Simulation summary

r2SCAN run on RbHgScF₆ (P312, #149), uniaxially strained by +2.4% along [112̄0] finished: cell parameter a = 5.869 Å, crystallographic density D_x = 4.272 g/cc, mean NN distance = 2.147 Å, shortest bond length from Rb to its first coordination sphere = 2.827 Å, distance from rubidium to the furthest atom in its first coordination sphere = 2.853 Å, ⟨ε_⊥⟩ = -1.168 %
r2SCAN run on Sr₂Ca₂SbBiO (I4mm, #107) finished: cell parameter a = 4.811 Å, cell length c = 17.09 Å, crystallographic density D_x = 5.056 g/cc, mean NN distance = 2.784 Å, shortest bond length from Sb to its first coordination sphere = 3.296 Å, distance from antimony to the furthest atom in its first coordination sphere = 3.440 Å
HISS run on ordered K₂NaP₀.₅Sb₀.₅ (P6̄m2, #187) finished: computed E_g (direct) = 1.058 eV, hole effective mass m_h* harmonically averaged over directions = 0.638 m_e, modulus of rigidity (Hill average) = 10.78 GPa, Young's modulus (Voigt–Reuss–Hill average) = 26.74 GPa, C11 = 34.77 GPa, C12 = 12.24 GPa
PET-MAD-S 1.6 (machine-learned potential) run on ordered Mg₀.₅Cd₀.₅Te (P4̄m2, #115), pressure: 1 GPa finished: average lattice thermal conductivity at 300 K = 5.730 W m⁻¹ K⁻¹, phonon thermal conductivity κ_ph in the plane normal to c at 300 K = 5.835 W m⁻¹ K⁻¹, phonon thermal conductivity along the c-axis at 300 K = 5.520 W m⁻¹ K⁻¹, κ_l,avg (300 K, no isotope scattering) = 5.854 W m⁻¹ K⁻¹
PET-OMat-S (machine-learned potential) run on LaYRu₂Ge₂Si₄ (Amm2, #38) finished: bulk modulus B_0 = 107 GPa
optPBE-vdW run on B₂NP (Pmn2₁, #31) finished: conduction-band effective mass = 0.67 m_e
OFR2 run on Pt3Ag2Cu (P-3m1), -2% uniaxial strain along [11-20] finished: average DOS within approximately ±0.2 eV of the Fermi level = 0.416 states/eV per atom
HISS run on Mg₂Sc₄Pd₃Zn₃ (Imm2, #44) finished: computed bandgap energy = 0.0 eV
PBEsol run on AgAlO₂ (P6₃/mmc, #194), (0001)-plane biaxial strain: -1% finished: strain energy per atom = 2.840 meV per atom, average in-plane stress (tensile positive) = -3.870 GPa
PBEsol run on NaIBr₂ (R3̄m, #166) finished: hole effective mass m_h* harmonically averaged over directions = 1.393 m_e, C11 = 11.28 GPa, C12 = 7.66 GPa, C13 = 12.69 GPa, C33 = 52.18 GPa
PBEsol+SOC run on AuCrS₂ (R3̄m, #166), (101̄0)-plane biaxial strain: -2% finished: net magnetization = 0.0 μB/atom
vdW-DF-C09 run on Na2SiP2 (Ibam) finished: computed E_g (direct) = 1.215 eV
r2SCAN+rVV10 run on NiCu2 (Cmcm), on the lattice of TiCu2 (remark: doubtful: the average over energy may be far from the value at the Fermi level itself, and can even change the other way) finished: average DOS within approximately ±0.4 eV of the Fermi level = 0.952 states/eV per atom
PBEsol run on RuCuGa₂ (P4/mmm, #123) finished: mean atomic volume = 13 Å³/atom
HSE06 run on ordered GaP₀.₂As₀.₆Sb₀.₂ (R3m, #160) finished: computed bandgap energy = 0.5 eV
OFR2 run on Zn₂Cu (P4/nmm, #129) finished: mean atomic volume = 13 Å³/atom
PBEsol run on Ti₃Mo₂WB₆ (C2, #5) finished: Debye temperature from elastic constants = 815.3 K
rev-vdW-DF2 run on PtSnSeS2 (C2/m) (remark: without LO-TO splitting) finished: highest phonon wavenumber at q = 0 (without LO–TO splitting) = 353 cm-1
PBEsol run on BaIn₂TeSe₃ (C2, #5), (100)-plane biaxial strain: -1% finished: mean atomic volume = 31 Å³/atom
GW (G0W0@r2SCAN) run on ordered AlTe₀.₅Se₀.₅ (R3m, #160) finished: computed E_g (direct) = 2.523 eV
HSE06 run on Al₂S₂Se (I4₁md, #109) finished: heat of formation = -1.1 eV/atom
PET-OMat-S (machine-learned potential) run on AlB2PAs2 (Imm2) (remark: without LO-TO splitting) finished: highest phonon wavenumber at q = 0 (without LO–TO splitting) = 692 cm-1
vdW-DF-C09 run on Zn₂AsI (I4̄2d, #122) finished: mean atomic volume = 28 Å³/atom
HSE06 run on Pt₃Mg₂Cu (P3̄m1, #164) finished: average DOS within approximately ±0.2 eV of the Fermi level = 0.357 states/eV per atom
HISS run on Zr3As (Pm-3n) finished: computed bandgap energy = 0.0 eV
r2SCAN+SOC run on LaAuSb₂ (P4/nmm, #129) (remark: doubtful) finished: average DOS within approximately ±0.2 eV of the Fermi level = 0.255 states/eV per atom
r2SCAN+D3(BJ)-ATM run on YScO4 (Cm), at 3 GPa finished: computed E_g (direct) = 4.230 eV
PET-OMat-S (machine-learned potential) run on ordered Cd₀.₇₅Hg₀.₂₅Se₀.₅Te₀.₅ (P3m1, #156) finished: minimum optical phonon frequency ω_min at the Γ point (imaginary modes negative) = 20.90 cm-1
r2SCAN run on EuCa₂Zn₂ (Cmmm, #65) finished: heat of formation = -0.2 eV/atom
AM05 run on Pd₂AgZn (P4/mmm, #123), in the unit cell of Au₂AgZn (remark: doubtful) finished: average electron speed at the Fermi level = 9.339 10⁵ m/s
HSE06+D3(BJ) run on GaInS₃ (Cmc2₁, #36) finished: heat of formation = -0.9 eV/atom
LDA run on Cd₂OTe (I4̄2d, #122), (001)-plane biaxial strain: +1.5% finished: average DOS within approximately ±0.2 eV of the Fermi level = 0.155 states/eV per atom